Simulation summary

Q: What does r²SCAN give for tetragonal ordered Hf0.5Ti0.5Al [P4/mmm]?
A: The bulk resistivity at room temperature is 18 μΩ-cm.

Q: What does HSE give for rhombohedral SbAlF6 [R-3]?
A: The computed minimum direct band gap is 6.084 eV.

Task: estimate the GGA-PBEsol result for monoclinic ScK2SbTeS3 [Pm].
Answer: Hill-averaged shear modulus GH 22.85 GPa, VRH-averaged elastic modulus E 57.45 GPa, highest zone-center phonon frequency of the computed cell 280.4 cm-1, E_mix (ref. K2ScSbTe4 and K2ScSbS4, both P2/m) 36.42 meV atom⁻¹, Poisson's ratio νH in the Hill approximation 0.257 and vL (polycrystal) 4.341 km s⁻¹

Task: estimate the LDA result for tetragonal SnIn2CdAs4 [I-42m] (remark: doubtful: it includes the strain energy of another functional's geometry).
Answer: E_f -0.1 eV/atom

Q: What does r²SCAN give for tetragonal Pt5Co [P4/mmm]?
A: The computed band gap is 0.0 eV.

Q: What does EAM (force field) give for orthorhombic PdAu3 [Fmmm]?
A: The V/N is 16 Å^3/atom.

Task: estimate the LDA result for tetragonal ordered Cs0.5Rb0.5BrF [I4mm] (at 3 GPa).
Answer: V/N 24 Å^3/atom

Task: estimate the N12 result for monoclinic TaTl2CsO4 [Cm].
Answer: computed minimum direct band gap 3.542 eV

Task: estimate the MACE-MPA-0 (machine-learned potential) result for tetragonal NiFe2Nb [P4/mmm] (at 2.5 GPa).
Answer: V/N 12 Å^3/atom

Task: estimate the LDA result for rhombohedral AlInSe3 [R32].
Answer: computed band gap 0.0 eV

Q: What does HSE give for cubic CuRh2Nb [Fm-3m]?
A: The V/N is 14 Å^3/atom.

Q: What does MACE-MPA-0 (machine-learned potential) give for orthorhombic Au2MoTa [Pmmm]?
A: The E_f is 0.1 eV/atom.

Q: What does PET-OMAD-S (machine-learned potential) give for ScPdIn5 [P4/mmm]?
A: The stiffness matrix element C44 is 21.77 GPa, the Poisson's ratio νH in the Hill approximation is 0.351, the vL (polycrystal) is 3.621 km s⁻¹, the S-wave velocity of the polycrystalline material is 1.737 km s⁻¹ and the Debye temperature from elastic constants is 208.2 K.

Task: estimate the LDA result for CsCl-type CoSi [Pm-3m] (-0.5% uniaxial strain along [001]).
Answer: magnetic moment per atom 0.2 μ_B/atom

Task: estimate the optB88-vdW result for HfZrMoRh [P4mm].
Answer: min. optical phonon freq. at Γ (imag. as negative) 90.69 cm-1

Q: What does rVV10 give for monoclinic ordered PdSeI0.5Br1.5 [Pm]?
A: The V/N is 26 Å^3/atom.

Q: What does GGA-PBEsol give for orthorhombic GaZn4Si [Pmmm]?
A: The electronic DOS in a window of about ±0.2 eV centered on the Fermi energy is 0.315 states/eV per atom, the Drude plasma energy ħω_p averaged over directions is 10.54 eV and the ρ0λ averaged over transport directions is 6.334 10⁻¹⁶ Ω m².

Q: What does r²SCAN give for shcherbinaite (vanadium pentoxide) ((100) plane strained biaxially by +1.5%)?
A: The computed band gap is 2.3 eV.
Measurements on unstrained V2O5 (Pmmn) find a band gap of 2.35 eV.

Task: estimate the LDA result for B1 tantalum carbide ([111] axis strained uniaxially by -1.5%).
Answer: electronic DOS in a window of about ±0.2 eV centered on the Fermi energy 0.304 states/eV per atom, Fermi velocity averaged over the Fermi surface 9.613 10⁵ m/s, energy difference ΔE with respect to the unstrained lattice 3.311 meV atom⁻¹ and axial stress under uniaxial loading (tensile positive) -6.749 GPa

Task: estimate the r²SCAN result for tetragonal Al2BiLaO6 [I4mm] (remark: doubtful: the cell and its end members may not have kept one structure).
Answer: E_mix (ref. BiAlO3 and LaAlO3, both P4mm) 11.25 meV atom⁻¹

Task: estimate the r2SCAN+SOC result for Ba2VSbO6 [Fm-3m].
Answer: maximum site-projected spin moment 1.887 μB and maximum absolute site-resolved orbital moment m_orb 0.062 μB

Task: estimate the r²SCAN result for rhombohedral Al5PBi2Sb2 [R3m] ((0001) plane strained biaxially by -0.8%).
Answer: energy difference ΔE with respect to the unstrained lattice 1.382 meV atom⁻¹ and average in-plane normal stress (+ tensile, − compressive) -0.987 GPa

Q: What does GGA-PBEsol give for Sn3Pb3S2Se4 [C2] (-1% biaxial strain in the (010) plane)?
A: The energy difference ΔE with respect to the unstrained lattice is 1.759 meV atom⁻¹ and the average in-plane normal stress (+ tensile, − compressive) is -1.085 GPa.

Task: estimate the r²SCAN result for CaTi2Se5 [C2].
Answer: density 4.404 g/cm^3, avg. NN distance rNN 2.487 Å, lattice parameter along the a axis 21.16 Å, unit-cell edge length b 5.074 Å, c 11.38 Å and conventional unit cell angle β 100.5 deg

Q: What does GGA-PBEsol give for orthorhombic ordered W0.5Mo0.5O2 [Imm2]?
A: The density is 5.644 g/cm^3, the avg. NN distance rNN is 1.887 Å, the lattice parameter along the a axis is 4.062 Å, the unit-cell edge length b is 6.014 Å, the c is 8.282 Å and the mean distance between the molybdenum site and the 5 closest atoms is 1.967 Å.

Q: What does SOGGA give for orthorhombic BAl3P3Sb [Amm2] (remark: doubtful)?
A: The average ε∞ is 10.42 and the orientationally averaged refractive index in the long-wavelength limit is 3.228.

Q: What does BEEF-vdW give for MgSc2O4 [Imma]?
A: The computed minimum direct band gap is 4.275 eV.

Q: What does r²SCAN give for PdAg [Fd-3m]?
A: The density is 11.16 g/cm^3, the avg. NN distance rNN is 2.825 Å, the lattice parameter along the a axis is 7.990 Å and the shortest interatomic distance involving Pd is 2.825 Å.

Task: estimate the HSE result for K2NiF4-type ZrBa2O4 (under +6.75% shear between [110] and [001]).
Answer: computed band gap 4.6 eV

Q: What does DSH give for trigonal NaRbAsH [P3m1] (at the lattice parameters of CsNaAsH)?
A: The computed band gap is 1.7 eV.

Q: What does LDA give for monoclinic Lu2LaCs3S6 [Cm]?
A: The V/N is 27 Å^3/atom.

Task: estimate the PBEsol+DMFT result for trigonal VSc3P4 [P3m1].
Answer: largest paramagnetic-state d-shell local moment at long times 0.738 μB, maximum instantaneous local moment of a d shell 2.033 μB and mass enhancement m*/m 1.493